Simulation summary

Crystal	Symmetry	Case	Theory	Remark	Result	experimental value
GaAg<sub>2</sub>Au<sub>2</sub>	P4/mbm	-3% strain applied along the [110] axis	DFT-PBEsol	-	electronic density of states near the Fermi level (within about 0.2 eV) 0.317 states/eV per atom	-
InLa<sub>2</sub>O<sub>2</sub>	I4/mmm	biaxially strained by -1.6% in the (001) plane	DFT-r2SCAN	-	volume 24.1 Å3/atom	-
LiO2	Pnnm	-	v2-sregTM	-	electronic density of states near the Fermi level (within about 0.2 eV) 0.549 states/eV per atom	-
FeSi2	Fm-3m	+1.5% biaxial strain in the (111) plane	WC	-	calculated bandgap energy 0.00 eV	unstrained FeSi2 (β, Cmce): band gap = 0.85 eV (direct, approximate)
Sn<sub>7</sub>S<sub>3</sub>SeTe<sub>3</sub>	R3m	-	DFT-r2SCAN	-	crystallographic density D<sub>x</sub> 5.768 g cm⁻³; mean nearest-neighbour (NN) spacing 2.918 Å; cell length a 4.289 Å; lattice parameter c 75.31 Å; mean bond length between the Sn site and its 6 nearest neighbours 3.067 Å	-
CrNi6Al	P4/mmm	on the lattice of CrNi6Sn	AM05	-	net spin moment 0.18 Bohr magnetons per atom	-
Co<sub>2</sub>Se<sub>3</sub>	P2<sub>1</sub>/m	+0.5% strain applied along the [001] axis	DFT-PBEsol	-	volume 16.3 Å3/atom	-
FePb4	P4/mcc	-	PBEsol+SOC	-	net spin moment 0.38 Bohr magnetons per atom	-
V<sub>2</sub>Ni<sub>4</sub>Ge<sub>5</sub>	Ibam	-	DFT-HSE06	-	electronic density of states near the Fermi level (within about 0.4 eV) 0.419 states/eV per atom	-
Li3SeH	Pm-3m	-	DFT (LDA)	-	volume 11.6 Å3/atom	-
Na<sub>4</sub>HF<sub>3</sub>	Pm-3m	-	evGW0@PBEsol	-	calculated direct band gap 9.545 eV	-
NaScAg2Cl6	R3	at 3 GPa	DFT-HSE06	-	volume 22.6 Å3/atom	-
InTe	-	two-dimensional crystal	LDA (VWN)	-	calculated bandgap energy 1.33 eV	-
ZrSnSe<sub>2</sub>Te<sub>2</sub>	C2/m	-	rVV10	-	mean bond length between the Sn site and its 6 nearest neighbours 2.992 Å	-
Ga2Al2NP3	P3m1	-1.5% uniaxial strain along [0001]	mTASK	-	calculated bandgap energy 1.67 eV	-
cubic Laves phase PbAu<sub>2</sub>	-	biaxially strained by -1% in the (001) plane	DFT-PBEsol	without LO-TO splitting	maximum zone-center phonon frequency (no LO-TO splitting) 189 cm^-1	-
ordered Hf<sub>0.25</sub>Ti<sub>0.75</sub>O<sub>2</sub>	Immm	+1.6% strain applied along the [100] axis	GFN1-xTB (tight binding)	-	reciprocal of the direction-averaged inverse hole effective mass 0.782 m₀; energy relative to the unstrained structure 1.916 meV per atom; tension-positive uniaxial stress 3.891 GPa	-
In4Al2SbAs5	P3m1	-	DFT-r2SCAN	-	formation energy from the elements -0.38 eV atom⁻¹	-
Fe<sub>5</sub>ZrSc<sub>4</sub>	P4/mmm	under 6 GPa pressure	r²SCAN+rVV10	doubtful	volume 15.8 Å3/atom	-
MnTe	I4/m	fixed NiTe cell	DFT-HSE06	-	calculated bandgap energy 0.00 eV	unstrained MnTe (NiAs type, P63/mmc): band gap = 1.27 eV
Zn<sub>2</sub>HgBeSe<sub>4</sub>	R3m	+2% strain applied along the [0001] axis	DFT-r2SCAN	-	volume 23.1 Å3/atom	-
ordered Mo<sub>0.125</sub>W<sub>0.875</sub>	P4/mmm	-	DFT-r2SCAN	-	cell length a 4.485 Å; lattice parameter c 6.341 Å; crystallographic density D<sub>x</sub> 18.01 g cm⁻³; mean nearest-neighbour (NN) spacing 2.745 Å	-
MnFeSi2	P4/mmm	-	PET-OMat-S (machine-learned potential)	-	stiffness matrix element C44 108.5 GPa; polycrystalline Poisson's ratio ν (Hill average) 0.299; longitudinal sound velocity v<sub>l</sub> (polycrystalline) 7.412 km s⁻¹; transverse sound velocity v<sub>t</sub> of the polycrystalline aggregate 3.971 km s⁻¹; θ<sub>D</sub> from the mean sound velocity 598.3 K	-
SrSbVO<sub>5</sub>	P-1	biaxially strained by -1% in the (100) plane	DFT-HSE06	-	calculated direct band gap 3.728 eV; energy relative to the unstrained structure 0.795 meV per atom; mean in-plane normal stress in the tension-positive convention -0.679 GPa	-
CoSrSb	P6<sub>3</sub>/mmc	-	DFT-HSE06	-	polycrystalline Poisson's ratio ν (Hill average) 0.322; longitudinal sound velocity v<sub>l</sub> (polycrystalline) 4.071 km s⁻¹; transverse sound velocity v<sub>t</sub> of the polycrystalline aggregate 2.085 km s⁻¹; θ<sub>D</sub> from the mean sound velocity 238.7 K	-
Mg2Sc6O	Fm-3m	-1.5% biaxial strain in the (110) plane	PET-OMat-S (machine-learned potential)	-	energy relative to the unstrained structure 3.890 meV per atom; mean in-plane normal stress in the tension-positive convention -1.981 GPa	-
ordered Ge<sub>1.5</sub>Si<sub>1.5</sub>N<sub>4</sub>	R3	biaxially strained by +1.5% in the (0001) plane	DFT-PBEsol	-	lowest optical phonon frequency at Γ (imaginary shown as negative) 173.0 cm^-1; average electronic part of the relative permittivity 5.268; polarization-averaged long-wavelength refractive index 2.295; n<sub>e</sub> − n<sub>o</sub> -0.015	-
Mn4C2PSe	P-6m2	-	DFT-PBEsol	without LO-TO splitting	maximum zone-center phonon frequency (no LO-TO splitting) 607 cm^-1	-
MoW<sub>4</sub>Ta<sub>2</sub>	R-3m	-1.2% strain applied along the [0001] axis	PBEsol+DMFT	-	maximum long-time d-shell magnetic moment in the paramagnetic phase 0.000 μ_B; maximum equal-time d-shell moment 1.709 μ_B; quasiparticle mass renormalization 1.011	-
Zn<sub>2</sub>AgLa	Fm-3m	-	DFT-r2SCAN	-	crystallographic density D<sub>x</sub> 7.595 g cm⁻³; mean nearest-neighbour (NN) spacing 2.993 Å; cell length a 6.912 Å; mean bond length between the La site and its 8 nearest neighbours 2.993 Å	-
SnIn<sub>4</sub>C<sub>2</sub>Se	P-6m2	-	DFT-r2SCAN	-	formation energy from the elements 0.48 eV atom⁻¹	-
ordered Ag<sub>3</sub>OCl<sub>0.5</sub>Br<sub>0.5</sub>	Cmmm	-	MACE-MPA-0 (machine-learned potential)	doubtful	formation energy from the elements -0.23 eV atom⁻¹	-